DFT results

1. NiAuSn8 (space group C222), -2.25% uniaxial strain along [010], other dimensions held: PBEsol density of states within about 0.2 eV of the Fermi level 0.371 states/eV per atom, uniaxial stress, positive in tension -2.678 GPa
2. Ti3Hf (space group P63/mmc): LAK density of states within about 0.2 eV of the Fermi level 0.811 states/eV per atom
3. SiSn (space group P-3m1): PBEsol density of states within about 0.2 eV of the Fermi level 0.306 states/eV per atom, mean Fermi velocity 4.366 10⁵ m/s
4. TiTaRu2 (space group P4/mmm), -1% biaxial strain in the (001) plane: PBE (remark: doubtful: the average over energy may be far from the value at the Fermi level itself, and can even change the other way) density of states within about 0.2 eV of the Fermi level 0.775 states/eV per atom
5. CoGeH3 (space group Cmcm), on the lattice of CoSnH3: LDA density of states within about 0.2 eV of the Fermi level 0.431 states/eV per atom
6. IrCoAl4 (space group Cmmm), +0.75% uniaxial strain along [100]: AM05 density of states within about 0.2 eV of the Fermi level 0.426 states/eV per atom
7. SnSi2Ge3 (space group P3m1), +2% uniaxial strain along [0001]: optB88-vdW density of states within about 0.2 eV of the Fermi level 0.049 states/eV per atom
8. Ag3In4Sb (space group Pm), +2.25% shear strain between [100] and [010]: PBE density of states within about 0.2 eV of the Fermi level 0.362 states/eV per atom
9. TiGeSi (space group Fdd2): AM05 density of states within about 0.2 eV of the Fermi level 0.372 states/eV per atom
10. layered LiNiO2 (space group R-3m), +0.8% biaxial strain in the (0001) plane: PBEsol density of states within about 0.2 eV of the Fermi level 0.589 states/eV per atom, mean Fermi velocity 1.619 10⁵ m/s, spin polarisation near the Fermi level 99.86 %, largest spin moment on one atom 0.736 μB, energy relative to the unstrained cell 0.953 meV/atom, mean in-plane stress, positive in tension 2.674 GPa
11. LaIr2 (space group Fd-3m): WC (remark: doubtful) density of states within about 0.2 eV of the Fermi level 0.528 states/eV per atom
12. In3AlN3Sb (space group Pmm2), +3.6% shear strain between [100] and [001]: PBEsol density of states within about 0.2 eV of the Fermi level 0.161 states/eV per atom, energy relative to the unstrained cell 3.414 meV/atom, shear stress 1.708 GPa
13. CoIr2NiSi4 (space group Pm), at 12 GPa: SCAN density of states within about 0.2 eV of the Fermi level 0.373 states/eV per atom
14. Ru7Co (space group Amm2), +1% uniaxial strain along [001], other dimensions held: LDA density of states within about 0.2 eV of the Fermi level 0.955 states/eV per atom
15. TiTaCu6 (space group Pmm2): PBEsol density of states within about 0.2 eV of the Fermi level 0.480 states/eV per atom
16. TaMoN (space group P4/nmm), -2.25% biaxial strain in the (110) plane, other dimensions held: PBE density of states within about 0.2 eV of the Fermi level 0.241 states/eV per atom, energy relative to the unstrained cell 31.20 meV/atom, mean in-plane stress, positive in tension -19.16 GPa
17. cubic LuCu5: PBE density of states within about 0.2 eV of the Fermi level 0.536 states/eV per atom
18. Sc3FeC4 (space group Immm): r2SCAN+rVV10 density of states within about 0.2 eV of the Fermi level 0.339 states/eV per atom, spin polarisation near the Fermi level -6.17 %, largest spin moment on one atom 1.136 μB
19. C15 Be2Ti, at 9 GPa: rSCAN density of states within about 0.2 eV of the Fermi level 0.324 states/eV per atom, spin polarisation near the Fermi level 40.32 %, largest spin moment on one atom 0.873 μB
20. BaPtSb (space group P-6m2): TPSS density of states within about 0.2 eV of the Fermi level 0.655 states/eV per atom
21. LiInOTe (space group Pmm2), -0.75% biaxial strain in the (001) plane: PBE density of states within about 0.2 eV of the Fermi level 0.265 states/eV per atom, mean Fermi velocity 4.602 10⁵ m/s, energy relative to the unstrained cell 0.411 meV/atom, mean in-plane stress, positive in tension -0.343 GPa
22. MnFeNi (space group P3m1), -1.5% uniaxial strain along [0001]: PBEsol density of states within about 0.2 eV of the Fermi level 1.252 states/eV per atom, mean Fermi velocity 2.840 10⁵ m/s, energy relative to the unstrained cell 3.977 meV/atom, uniaxial stress, positive in tension -8.012 GPa
23. HfTiN2 (space group P-6m2): PBE density of states within about 0.2 eV of the Fermi level 0.271 states/eV per atom
24. Co3Pt2Cu3 (space group P4mm), -1% biaxial strain in the (001) plane: PBEsol density of states within about 0.2 eV of the Fermi level 0.891 states/eV per atom, spin polarisation near the Fermi level -52.58 %, largest spin moment on one atom 1.695 μB, energy relative to the unstrained cell 1.739 meV/atom, mean in-plane stress, positive in tension -2.294 GPa
25. Ga2SbCl (space group P-6m2): LDA density of states within about 0.2 eV of the Fermi level 0.236 states/eV per atom
26. InAu2Sb3 (space group P3m1): PBEsol density of states within about 0.2 eV of the Fermi level 0.563 states/eV per atom
27. SnHfMoSe6 (space group P3m1): rev-vdW-DF2 density of states within about 0.2 eV of the Fermi level 0.246 states/eV per atom
28. cubic ScN, on the lattice of HfN: PBEsol density of states within about 0.2 eV of the Fermi level 0.029 states/eV per atom
29. hexagonal close-packed Ag, started as hcp: PBE density of states within about 0.2 eV of the Fermi level 0.279 states/eV per atom
30. Cu2NiAl (space group F-43m): PBE density of states within about 0.2 eV of the Fermi level 0.410 states/eV per atom, mean Fermi velocity 8.010 10⁵ m/s, shear modulus (Hill average) 35.98 GPa, Young's modulus (Hill average) 99.91 GPa, elastic constant C11 151.9 GPa, elastic constant C12 147.9 GPa
31. Sn2PbSi (space group P3m1), at 4.5 GPa: PW91 density of states within about 0.2 eV of the Fermi level 0.233 states/eV per atom, mean Fermi velocity 4.760 10⁵ m/s
32. Ta3WC4 (space group C2/m), +3% biaxial strain in the (001) plane: PBE density of states within about 0.2 eV of the Fermi level 0.387 states/eV per atom, energy relative to the unstrained cell 38.95 meV/atom, mean in-plane stress, positive in tension 18.36 GPa